First-principles data

Formula & Space group & Case & Method & Remark & Result \\
\hline
HF on hydroxylated α-cristobalite SiO$_{2}$(101) with 4.9 Q3 silanols per nm² & - & undissociated, 0.61 molecules/nm² & r2SCAN+rVV10 & - & surface distortion energy 0.22 eV; molecular deformation energy on adsorption 0.07 eV; interaction energy of the strained adsorbate and surface in the distortion/interaction analysis -1.01 eV; dispersion component of the adsorption energy from the nonlocal correlation functional -0.06 eV; ΔZPE_ads 0.08 eV; highest-frequency harmonic mode of the adsorbate 3019 cm⁻¹ \\
interstitial vanadium inside the layer in free-standing monolayer 2H-MoSe2 & - & - & HSE06 & such sites, shapes and spins missed their lab check & net magnetic moment from spin at q = +1 0.0 μB; nearest-neighbour V–Mo distance in charge state +1 2.32 Å; Bader charge of the V atom in charge state +1 1.08 e; net magnetic moment from spin at q = 0 1 μB; nearest-neighbour V–Mo distance in charge state 0 2.33 Å; Bader charge of the V atom in charge state 0 1.07 e \\
dissociative electron attachment to gas-phase B(SiH$_{3}$) giving SiH$_{3}$⁻ and B & - & - & PBE0-D3(BJ)//ωB97X-D3(BJ) & not checked against measurements; a structure keeps a stray imaginary mode & thermodynamic energy threshold E$_{thr}$ at 0 K 1.15 eV \\
orthorhombic (Pca2_1) ZrO$_{2}$(001) ferroelectric capacitor with Hf-terminated HfN(111) electrodes at zero bias & - & 8 cation layers thick, HfN (NaCl structure) strained to the film's in-plane lattice, single-domain state, abrupt interfaces, polarization zero at cubic fluorite & r2SCAN+rVV10 & this method missed its lab check; a band edge is near the Fermi level in r2SCAN+rVV10, so carriers may spill into the film; includes any change in the interface's bonding & electron barrier change ΔΦ$_{n}$ upon polarization switching (away from the electrode minus toward it) 0.73 eV; ferroelectric modulation of the electron barrier height after scaling to a thick film (polarisation away from minus towards the electrode) 0.96 eV; screening length λ$_{eff}$ 0.078 Å \\
AsNb & I4$_{1}$md & isolated 0.59 nm thick (001) slab, thickness: 4 atomic layers, termination: asymmetric (Nb on top), top-side adsorbate: ordered O at 8.3 atoms/nm², temperature: 300 K, transport axis: in-plane <100> with the lower conductance & r2SCAN & not checked against measurements; for the clean film: magnetic here, unlike the bulk, perhaps spuriously & ballistic conductance relative to the clean film along the same crystal direction 1.19 \\
ZrO$_{2}$:Ca (Pca2₁, 3.12% cation-site substitution, 1.56% of O sites vacant for charge balance) & - & uniform cation-plane-crossing switching path through Pbcm (oxygen crosses), (111) film, ε$_{biax}$ = -3%, one quasirandom Zr$_{31}$CaO$_{63}$ cell & r2SCAN+rVV10 & not checked against measurements & polarization reversal barrier 107.6 meV per formula unit; energy of the switched state relative to the initial state, with the dopant sites unchanged 0.8 meV per formula unit; ½ΔP on switching, c-axis component 63.8 μC cm⁻²; out-of-plane spontaneous polarisation 38.5 μC cm⁻² \\
non-crystalline In-Ga oxide of metal composition In:Ga = 1:2 & - & O atom (bonded to 1 In and 2 Ga; 2.81 Å from the defect) at interstitial H (charge -1; as a hydroxyl; nearest metals Ga at 2.4 Å, In at 2.5 Å, In at 2.8 Å, Ga at 2.9 Å and Ga at 3.0 Å) & r2SCAN & such values missed their lab check; a learned potential made the glass; it may ionize in a larger cell; metals trap two of the electrons, and in HSE06 such forms are almost never as stable as charge +1 & ¹⁷O quadrupole coupling constant (C_Q) 5.18 MHz; η (EFG) 0.74 \\
PH adsorbed on Al-terminated RuAl(100) & - & - & rev-vdW-DF2 & this method missed its lab check & formation energy relative to PH$_{3}$(g) and H$_{2}$(g) -0.82 eV \\
GaMe3 adsorbed on fluorinated bixbyite In2O3(111), with 3.4 bridging F per nm² & - & undissociated, 0.56 molecules/nm² & r2SCAN+rVV10 & at best metastable, as a reacted form is lower in r2SCAN+rVV10 & Bader net charge on the adsorbed molecule or its fragments 0.10 e; vacuum level shift upon adsorption -0.14 eV \\
iodine transfer from adsorbed SiHI$_{2}$ to the Si-terminated (10$\bar{1}$1) surface of hexagonal MoSi$_{2}$ to form adsorbed SiHI & - & - & rev-vdW-DF2 & this method missed its lab check; the surface itself rearranges; an adsorbate has partly split & activation energy from the adsorbed reactant 0.18 eV \\
Ru(0001)-(2×2)-O (0.25 ML, hcp sites) after adsorption of 23.8 F/nm² & - & lateral cell area of 1.01 nm² & r2SCAN+rVV10 & a rebuilt layer, which a real surface needn't reach & Q$_{Bader}$ (mean, before modification) of surface Ru that ends up bonded to 1 added F 0.14 e; q_Ru from Bader analysis, averaged over surface Ru with 1 bonded added F, after modification 0.41 e; mean bond distance ⟨r⟩ before surface treatment for the surviving backbonds to O and Ru of a surface Ru atom to which the treatment attaches 1 F 2.659 Å; average length of intact back bonds to O and Ru after modification, for surface Ru bonded to 1 added F 2.644 Å \\
F-Si(110) surface with each top Si atom singly terminated & - & etch step (*Si)SiF3 → *SiF + SiF2(g) (SiF2 leaving; once the site has reacted with 2 F2), periodic slab with a lateral area of 1.25 nm² & HSE06-D3(BJ)//r2SCAN+rVV10 & r2SCAN+rVV10 missed its lab check on barriers; may include the relief of strain in an etched pit & transition-state energy relative to the adsorbed products 0.65 eV \\